DFT results

With PBE0-D3(BJ)//ωB97X-D3(BJ), we obtain for dissociative ionization of gas-phase IrHCl by electron impact to give IrCl⁺ + H + 2e⁻ (remark: not checked against measurements) a thermochemical threshold energy at 0 K of 11.82 eV.
Calculations on the reaction O-H* + MoOF4 → O-MoOF3* + HF on hydroxylated monoclinic ZrO2(-111), with 4.5 bridging OH per nm² (1.33 nm² cell) with optB88-vdW//r2SCAN+rVV10 (remark: r2SCAN+rVV10 missed its lab check on barriers; a lower path may exist) yield a transition-state energy (relative to the separated reactants) of -1.94 eV.
Calculations on S on F's site in α-AlF3 (space group R-3c) with G₀W₀@r2SCAN + r2SCAN relaxation energies (remark: an unsure finite-size correction; the host's gap may be too narrow; not converged with the cell's size; not checked against measurements) yield a transition level above valence band (+2/+1) of 3.98 eV.
With r2SCAN-D4/SMD//B3LYP-D4 with no outer waters, we obtain for the aqueous conversion of [Zn(C2O4)(H2O)4] (octahedral, singlet, ligand bound by 2 carboxyl O) to [Zn(C2O4)(H2O)2] (tetrahedral, singlet, ligand bound by 2 carboxyl O) (balanced by liquid water; ligand, in any protonation state: oxalate) (remark: not checked against measurements) a standard Gibbs energy change at 25 °C of 28.6 kJ/mol.